MnZrS4 [P2/m] by r²SCAN+rVV10 -> formation energy per atom -1.22 eV/atom
tetragonal La2Pd4CuSi3 [P-4m2] by r²SCAN -> (ρλ)_max (worst transport axis) 25.1 ×10⁻¹⁶ Ω m²
triclinic MgSi [P-1] by r²SCAN -> small-sphere absorption in water over the 400–700 nm range 8.7 μm²/μm³, small-sphere absorption in water over the 700–1350 nm range 5.0 μm²/μm³
tetragonal Lu2MgGe2 [P4/mbm] by r²SCAN -> (ρλ)_max (worst transport axis) 42.3 ×10⁻¹⁶ Ω m²
triclinic BaRh2(P2O7)2 [P-1] by r²SCAN shifted to the HSE06 gap -> n(589 nm) at 18° from c 1.79, refractive index at 589 nm in a direction 59° from the a axis 1.83, n(589 nm) at 33° from the b axis 1.87
orthorhombic Ba2SnS4 [Pna2_1] by r²SCAN+rVV10 -> calculated minimum vertical band gap in the presence of SOC 2.88 eV
monoclinic TaNbSe4 [C2/m] by r²SCAN+rVV10 -> partial DOS of Ta 5d states at EF per eV and Ta atom 1.08, partial DOS of Nb 4d states at EF per eV and Nb atom 1.41, partial DOS of Se 4p states at EF per eV and Se atom 0.21
trigonal PbUNbO6 [P-31c] by r²SCAN+U -> effective mass of holes in the a–b plane 18 m0, m*h,∥c 6.6 m0
orthorhombic RaAuAmSe3 [Cmcm] by r²SCAN+rVV10 -> mean Ra Bader volume 30.3 Å3, mean Au Bader volume 23.7 Å3, mean Am Bader volume 20.7 Å3, mean Se Bader volume 31.0 Å3
La2RuZn [Amm2] by r²SCAN -> mean Bader effective charge QB of La 1.15 e, mean Bader effective charge QB of Ru -1.50 e, mean Bader effective charge QB of Zn -0.81 e
tetragonal RaZnCm2S5 [I4/mcm] by r²SCAN -> distance between the nearest zinc and sulfur atoms 2.30 Å, shortest Cm–S bond length 2.78 Å, distance between the nearest radium and sulfur atoms 3.41 Å
monoclinic Nb6Mo3Ru [P2_1/m] by r²SCAN -> mean Nb Bader volume 15.4 Å3, mean Mo Bader volume 18.4 Å3, mean Ru Bader volume 19.8 Å3
tetragonal Sr2AgAu4Ge3 [P-4m2] by r²SCAN -> mean Bader effective charge QB of Sr 1.46 e, mean Bader effective charge QB of Ag -0.04 e, mean Bader effective charge QB of Au -0.79 e, mean Bader effective charge QB of Ge 0.09 e
rhombohedral CsRbAl2Br8 [R-3] by r²SCAN+rVV10 -> Cs 5p orbital occupancy per atom 6.0, centre of gravity of the occupied Cs 5p states with respect to the top of the valence band -6.20 eV, Rb 4p orbital occupancy per atom 6.0, centre of gravity of the occupied Rb 4p states with respect to the top of the valence band -8.97 eV, Al 3p orbital occupancy per atom 1.6, Br 4p orbital occupancy per atom 5.5
triclinic Co6OF11 [P1] by r²SCAN+U -> me* 37.00 m0
tetragonal Ho2SbO2 [I4/mmm] by r²SCAN -> mean Bader effective charge QB of Ho 2.04 e, mean Bader effective charge QB of Sb -1.28 e, mean Bader effective charge QB of O -1.40 e
triclinic Mg4Pd7Au [P-1] by r²SCAN -> (ρλ)_max (worst transport axis) 16.2 ×10⁻¹⁶ Ω m²
La3Pd4Ga2 [C2/m] by r²SCAN -> bulk modulus B0 86 GPa
cubic Cu6FeO8 [Fm-3m] by r²SCAN+U -> imaginary part of the dielectric constant due to interband transitions at 3 eV 3.4, imaginary part of the dielectric constant due to interband transitions at 5 eV 2.9
monoclinic Ag3FeF7 [Cm] by r²SCAN+U -> me* 3.60 m0
tetragonal Cs2OsO2Cl4 [I4/mmm] by r²SCAN+rVV10 -> formation energy per atom -1.58 eV/atom
orthorhombic Sr3Au11 [Immm] by r²SCAN -> imaginary part of the dielectric constant due to interband transitions at 3 eV 7.5, imaginary part of the dielectric constant due to interband transitions at 5 eV 4.7
GaS [R3m] by r²SCAN+rVV10 -> modulus of rigidity 23.3 GPa, Young's modulus 57.5 GPa, Poisson ratio 0.23, density 3.92 g cm⁻³, bulk modulus under hydrostatic loading 28.3 GPa, Ranganathan–Ostoja-Starzewski anisotropy index 3.7 [lab value: GaS (P63/mmc): bulk modulus = 37 GPa; GaS (hexagonal, P63/mmc): density = 3.75 g/cm³]
RbTlIn2I6 [R3] by r²SCAN+rVV10 -> mean Bader effective charge QB of Rb 0.86 e, mean Bader effective charge QB of Tl 0.65 e, mean Bader effective charge QB of In 0.93 e, mean Bader effective charge QB of I -0.56 e
hexagonal La2Mg6Ag3 [P-62m] by r²SCAN -> distance between the nearest magnesium and silver atoms 2.69 Å, distance between the nearest lanthanum and silver atoms 3.42 Å
CaSi6N8 [Imm2] by HSE -> calculated band-gap energy 4.44 eV
Sr2Ni3RhSb4 [P-4m2] by r²SCAN -> g(EF) 0.63 per eV per atom
tetragonal BaAg3In4 [P4/mmm] by r²SCAN -> real part of the dielectric constant at a wavelength of 633 nm -16, imaginary part of the relative permittivity at 633 nm 10
rhombohedral CaYbSbI [R3m] by r²SCAN+rVV10 -> g(EF) 0.30 per eV per atom
olivine LiMnAsO4 by r²SCAN+U -> me* 0.48 m0
tetragonal LaCoRuGe2 [I-4m2] by r²SCAN -> magnitude of e²qQ/h at the Co site 22.0 MHz, highest Co NQR frequency 4.72 MHz, EFG Vzz (Ru) -0.89 ×10²¹ V/m², asymmetry parameter of the electric field gradient at Ru 0.00, magnitude of e²qQ/h at the Ru site 9.91 MHz, highest Ru NQR frequency 2.97 MHz
tetragonal SrAl12 [I4/mmm] by r²SCAN -> formation energy per atom -0.05 eV/atom